Simulation summary

double perovskite Sc2MnNiO6 was studied in r²SCAN+U, where its mean electron effective mass equals 3.30 electron masses.
Li2Tl2SeS3 in C2 was studied in r²SCAN, where its mean electron effective mass equals 0.30 electron masses.
Within r²SCAN+U, NiCr3O6H6Cl2 in R-3m, No. 166 is found to have a mean electron effective mass of 6.30 electron masses.
Na2CrF8 (sodium chromium fluoride) in C2/m, No. 12 was studied in r²SCAN, where its mean electron effective mass equals 15.00 electron masses.
CrVP2O8F2 in P-1, No. 2 was studied in r²SCAN+U, where its mean electron effective mass equals 5.40 electron masses.
Within r²SCAN+U, CaNi2O3(O2) in Pmmn is found to have a mean electron effective mass of 1.20 electron masses.
Within r²SCAN+rVV10, ScTeBr in Pmmn, No. 59 is found to have a mean electron effective mass of 1.20 electron masses.
ZrPO4 in Cm, No. 8 was studied in r²SCAN, where its mean electron effective mass equals 1.90 electron masses.
Na6PuO6 (sodium plutonium oxide) in R-3, No. 148 was studied in r²SCAN, where its mean electron effective mass equals 20.00 electron masses.
LiC3O3N3H3Cl in R3m, No. 160 was studied in r²SCAN+rVV10, where its mean electron effective mass equals 3.80 electron masses.
Within r²SCAN+rVV10, KTlAg2I4 (potassium thallium silver iodide) in I222, No. 23 is found to have a mean electron effective mass of 1.80 electron masses.
Within r²SCAN+rVV10, Ba2ZrSe4 (barium zirconium selenide) in I4/mmm, No. 139 is found to have a mean electron effective mass of 0.25 electron masses.
Within r²SCAN+rVV10, C16H23N3O5 in P1, No. 1 is found to have a mean electron effective mass of 6.70 electron masses.
Y(CH3ON)2(HCO2)3 in C2, No. 5 was studied in r²SCAN, where its mean electron effective mass equals 7.80 electron masses.
Within r²SCAN+rVV10, C9H15GdO12 in Cc, No. 9 is found to have a mean electron effective mass of 3.70 electron masses.
LiCu3O2 (lithium copper oxide) in Ibam, No. 72 was studied in r²SCAN, where its mean electron effective mass equals 0.28 electron masses.
Ag2CrTi2S6 (silver chromium titanium sulfide) in C2/m, No. 12 was studied in r²SCAN, where its mean electron effective mass equals 1.30 electron masses.
LiAlB14 (lithium aluminum boride) in Imma, No. 74 was studied in r²SCAN, where its mean electron effective mass equals 0.43 electron masses.
Within r²SCAN, PmAsO4 in I41/amd, No. 141 is found to have a mean electron effective mass of 0.48 electron masses.
Ca2SnO4 (calcium tin oxide) in Pbam, No. 55 was studied in r²SCAN, where its mean electron effective mass equals 0.40 electron masses.
Ti3Nd2O8Cl2 in Pbcn, No. 60 was studied in r²SCAN, where its mean electron effective mass equals 15.00 electron masses.
Within r²SCAN+rVV10, Ba3Se4I2 in C2/c, No. 15 is found to have a mean electron effective mass of 0.94 electron masses.
Within r²SCAN+rVV10, Pb2GeBr6 in P-31m, No. 162 is found to have a mean electron effective mass of 0.42 electron masses.
Cs2KErF6 (cesium potassium erbium fluoride) in I4/m, No. 87 was studied in r²SCAN, where its mean electron effective mass equals 0.48 electron masses.